When ordered CdSe0.8Te0.2 (R3m) is calculated with PBEsol, the arithmetic mean of the Voigt and Reuss shear moduli is 14.72 GPa, the Young's modulus (Voigt–Reuss–Hill average) is 40.16 GPa, the elastic stiffness coefficient c11 is 73.29 GPa, the elastic stiffness coefficient c12 is 39.51 GPa, the elastic stiffness coefficient c13 is 34.90 GPa and the elastic stiffness coefficient c33 is 77.96 GPa.

When GaTaV2 (P4/mmm) is calculated with PET-OMAD-S (machine-learned potential), the arithmetic mean of the Voigt and Reuss shear moduli is 64.93 GPa, the Young's modulus (Voigt–Reuss–Hill average) is 171.9 GPa, the elastic stiffness coefficient c11 is 225.6 GPa, the elastic stiffness coefficient c12 is 158.3 GPa, the elastic stiffness coefficient c13 is 105.2 GPa and the elastic stiffness coefficient c33 is 277.6 GPa.